Formula & Symmetry & System & Functional & Remark & Electron effective mass [m₀] \\
\hline
Sc2InGaO6 & R3 & -1% biaxial strain in the (11-20) plane & GGA-PBEsol & - & 0.46 \\
InAlO3 & Imma & - & vdW-DF & - & 0.26 \\
TiZrBa$_2$O$_6$ & P4/mmm, tetragonal & uniaxially strained by -1% along [001] & GGA-PBEsol & doubtful & 0.66 \\
KSbS$_2$ & C2/c, monoclinic & strained +3.38% in shear between [001] and [010] & GGA-PBEsol & - & 0.45 \\
ordered InSe$_{0.625}$S$_{0.375}$ & Cm, monoclinic & - & r²SCAN+D3(BJ) & - & 0.14 \\
MgTe & P63mc & - & revPBE+D3 & - & 0.18 \\
NbTaLi$_2$O$_6$ & R$\bar{3}$, rhombohedral & at 2 GPa & GGA-PBE & - & 0.63 \\
NaLiAl2O4 & Pc & - & GGA-PBE & - & 0.45 \\
In2GeSiO7 & Cm & +2.4% biaxial strain in the (010) plane & SCAN & - & 0.29 \\
ZrSiO$_4$ & P2$_1$/m, monoclinic & - & GGA-PBE & - & 1.65 \\
ordered ZnS$_{0.5}$Te$_{0.5}$ & P3m1, trigonal & - & GGA-PBEsol & doubtful: the gap is so narrow that the bands may be inverted & 0.10 \\
AlScCu$_2$O$_4$ & C2/m, monoclinic & - & PBE+U & - & 0.58 \\